First-principles data

We ran PBEsol on rescaled r2SCAN geometries on a suspended (001)-oriented film, 0.32 nm in thickness, of orthorhombic rhodium monosilicide in Pnma (4 atomic layers, both faces Si-terminated and cut 0.93 Å above the next Rh layer, 300 K, current along [100]) (remark: not checked against measurements; the relaxation wasn't fully converged; functionals differ widely on its moments) and found that its ballistic electrical conductance per unit transverse length is 5.07 G₀/nm, its ballistic conductance normalised to cross-sectional area is 1.24 ×10¹⁵ S/m², its conductance per unit cross section relative to bulk in the ballistic limit is 10.4 and its conductivity relative to bulk at the same constant relaxation time is 15.1.